First-principles data

MoAl2 (Cmmm) | PBEsol | elastic Debye temperature 510.1 K